Task: estimate the PBEsol result for the (001) facet of InRhO3 perovskite (film 7.9 angstroms in thickness).
Answer: surface energy per unit area 1.6 J/m2

Q: What does HSE06 give for the (11-20) surface of LaNiO6I in P312 (10.4 Å film)?
A: The surface energy per unit area is 1.5 J/m2.